First-principles data

hexagonal Zr (zirconium) in P6_3/mmc, vacancy-trapped oxygen, O coordination: 5 Zr, incl. E_f(vacancy), O source: H2O, H2 released; r²SCAN+rVV10 on rescaled r²SCAN geometries (remark: not checked against measurements; a site further from the vacancy may bind it more); E_sol (no ZPE) -1.26 eV; solution energy E_sol with r²SCAN ZPE -1.50 eV
amorphous Ru50Zr50 with one added Al atom, geometry-optimized from the largest cavities, site average; r²SCAN (remark: not checked against measurements; a learned potential made the glass); incorporation energy with respect to bulk Al -0.75 eV; saddle-point solution energy of the lowest-barrier hop vs. bulk Al 0.33 eV
cubic TiC (titanium carbide) in Fm-3m, Co substituting for C, chemical potentials bounded by the elemental phases or spontaneous vacancy formation, competing compounds not considered; optB86b-vdW on r²SCAN geometries (remark: not checked against measurements); Co impurity formation energy in the Ti-rich limit, referenced to bulk Co 3.11 eV; Co impurity formation energy in the C-rich limit, referenced to bulk Co 3.97 eV
non-crystalline SiCN hydrogenated to 21 at.% H (cell formula Si46N32C26H28), one HF molecule, most stable site in a single supercell, center 2.26 Å from the nearest unperturbed host atom, shortest guest–host distance d(H–N) = 1.64 Å; rev-vdW-DF2 on r²SCAN+rVV10 geometries (remark: not checked against measurements; the glass is a bond-switching model; for the intact gas, which may also react with the glass); energy of solution from the gas phase (negative if energetically favourable) -0.66 eV
an extra Re atom in amorphous Ta4N5, relaxed from the largest voids, mean over sites; RPBE on r²SCAN geometries (remark: not checked against measurements; a learned potential made the glass; the glass settled further at some sites); incorporation energy with respect to bulk Re 1.78 eV
amorphous ZrO2, one Ar atom, at one cell's lowest site, centred 2.13 Å from the nearest atom of the undisturbed glass, closest contact Ar to O 2.62 Å; rev-vdW-DF2 on r²SCAN+rVV10 geometries (remark: not checked against measurements; a learned potential made the glass); energy of solution from the gas phase (negative if energetically favourable) 1.44 eV
tetragonal MoSi2 (molybdenum disilicide) in I4/mmm, Al substituting for Si, chemical potentials bounded by the elemental phases or spontaneous vacancy formation, competing compounds not considered; optB86b-vdW on r²SCAN geometries (remark: not checked against measurements; may not be converged with the cell's size); Al impurity formation energy in the Mo-rich limit, referenced to bulk Al -0.66 eV; Al impurity formation energy in the Si-rich limit, referenced to bulk Al 0.03 eV
amorphous La2Si2O7 with one added Cu atom, charge state q = +2, electron chemical potential at midgap, average over the cells' most stable sites; r²SCAN (remark: not checked against measurements; a learned potential made the glass); incorporation energy with respect to bulk Cu 1.42 eV; solution energy relative to a free copper atom -2.48 eV
amorphous Ru80P20 with one added Ag atom, geometry-optimized from the largest cavities, site average; r²SCAN (remark: not checked against measurements; a learned potential made the glass); incorporation energy with respect to bulk Ag 1.82 eV; saddle-point solution energy of the lowest-barrier hop vs. bulk Ag 3.55 eV
W in Pm-3n, interstitial F, most stable site, F next to 5 W, F taken from F2 gas; r²SCAN+rVV10 on rescaled r²SCAN geometries (remark: not checked against measurements); E_sol (no ZPE) 1.93 eV; solution energy E_sol with r²SCAN ZPE 1.98 eV
amorphous Si3N4 with one added Co atom, charge state q = +2, electron chemical potential at midgap, average over the cells' most stable sites; r²SCAN+rVV10 on r²SCAN geometries (remark: not checked against measurements; a learned potential made the glass; the guest binds to a flaw of the glass in some cells); incorporation energy with respect to bulk Co 2.34 eV; solution energy relative to a free cobalt atom -2.55 eV
organosilicate glass (SiCOH) with one methyl group to each Si (modelled as Si22C22O33H66), one He atom, at one cell's lowest site, centred 2.59 Å from the nearest atom of the undisturbed glass, closest contact He to H 2.63 Å; r²SCAN+rVV10 (remark: not checked against measurements; the glass is a bond-switching model); energy of solution from the gas phase (negative if energetically favourable) -0.02 eV; zero-point energy correction to the solution energy 0.02 eV
tetragonal CuAl2 (copper dialuminide) in I4/mcm, V_Cu–P complex, P uptake from PH3 with H2 evolution, at a site bordered by 2 Cu and 8 Al, counting the cost of creating the vacancy by moving one Cu to its elemental phase; r²SCAN+rVV10 on rescaled r²SCAN geometries (remark: not checked against measurements); E_sol (no ZPE) 0.84 eV; solution energy E_sol with r²SCAN ZPE 0.64 eV
cubic RuAl (ruthenium aluminide) in Pm-3m, O at an interstitial site, most stable position, O coordination: 2 Al + 4 Ru, O source: O2(g); RPBE on rescaled r²SCAN geometries (remark: not checked against measurements); E_sol (no ZPE) -0.28 eV; solution energy E_sol with r²SCAN ZPE -0.23 eV
borophosphosilicate glass (BPSG) with 3 B and 2 P atoms per 14 Si atoms (Si28B6P4O75 cell), one NO molecule, most stable site in a single supercell, center 2.89 Å from the nearest unperturbed host atom, shortest guest–host distance d(N–O) = 2.78 Å; r²SCAN on r²SCAN+rVV10 geometries (remark: not checked against measurements; the glass is a bond-switching model; the search can miss sites where the gas takes an electron or reacts); energy of solution from the gas phase (negative if energetically favourable) -0.12 eV
hexagonal MoP (molybdenum phosphide) in P-6m2, Ru substituting for P, chemical potentials bounded by the elemental phases or spontaneous vacancy formation, competing compounds not considered; optB86b-vdW on r²SCAN geometries (remark: not checked against measurements); Ru impurity formation energy in the Mo-rich limit, referenced to bulk Ru 3.09 eV; Ru impurity formation energy in the P-rich limit, referenced to bulk Ru 4.46 eV
amorphous SiO2 with one added Mo atom, charge state q = +2, electron chemical potential at midgap, average over the cells' most stable sites; HSE06 on r²SCAN geometries (remark: not checked against measurements; a learned potential made the glass); solution energy relative to a free molybdenum atom -0.95 eV
hydrogenated amorphous silicon, with 10% H (modelled as H12Si108), one Ne atom, at one cell's lowest site, centred 2.24 Å from the nearest atom of the undisturbed glass, closest contact Ne to H 2.36 Å; r²SCAN on r²SCAN+rVV10 geometries (remark: not checked against measurements; a learned potential made the glass); energy of solution from the gas phase (negative if energetically favourable) 0.04 eV
amorphous Al2O3 with one added Sb atom, charge state q = 0, lowest-energy site per supercell, averaged over supercells; HSE06 on r²SCAN geometries (remark: not checked against measurements; a learned potential made the glass); solution energy relative to a free antimony atom 1.09 eV
PSG with a cation fraction P/(P + Si) of 1/9 (model Si32P4O74), one CO molecule, lowest-energy interstitial site of one cell, centre 3.05 Å from the nearest pristine host atom, shortest nonbonded contact O···O 3.08 Å; r²SCAN+rVV10 (remark: not checked against measurements; the glass is a bond-switching model); energy of solution from the gas phase (negative if energetically favourable) -0.30 eV; zero-point energy correction to the solution energy 0.03 eV
sp²-bonded amorphous phase of BN, one Ne atom, most stable site in a single supercell, center 2.9 Å from the nearest unperturbed host atom, shortest guest–host distance d(Ne–B) = 2.93 Å; PBE0-D3(BJ) on r²SCAN+rVV10 geometries (remark: not checked against measurements; the glass is a bond-switching model; bonds of the glass change; counted from a lower form of the glass); energy of solution from the gas phase (negative if energetically favourable) -0.05 eV
interstitial indium impurity in amorphous hydrogenated silicon-rich nitride (SiN:H, 13% H), charge state q = +3, electron chemical potential at midgap, average over the cells' most stable sites; DD-PBE0 on r²SCAN geometries (remark: not checked against measurements; the glass is a bond-switching model); solution energy relative to a free indium atom 2.27 eV
TiAl3 in I4/mmm, Fe on Ti's site, rich limits set by the pure elements or spontaneous vacancies, ignoring other compounds; RPBE on r²SCAN geometries (remark: not checked against measurements); Fe impurity formation energy in the Ti-rich limit, referenced to bulk Fe 1.18 eV; Fe impurity formation energy in the Al-rich limit, referenced to bulk Fe -0.37 eV
NiSi in Pnma, Mn on Si's site; optB86b-vdW on r²SCAN geometries (remark: not checked against measurements); heat of solution of manganese (references: bulk Mn and bulk Si) 1.36 eV